Computed values

Cl–Co pair (neutral atoms, isolated), head-on approach along the lowest potential curve found, at the stated c.m. energy
functional: scalar-relativistic r²SCAN
remark: not checked against measurements
turning-point distance for a collision energy of 300 eV: 0.687 Å
turning-point distance for a collision energy of 1000 eV: 0.4785 Å
turning-point distance for a collision energy of 3000 eV: 0.3215 Å